Within rev-vdW-DF2, the reaction Rh(Cp)* + O* → Rh(cyclo[CCHCHCHCH])* + OH* on Rh(100) (remark: this method missed its lab check) is found to have an activation barrier from the separately adsorbed reactants of 1.40 eV.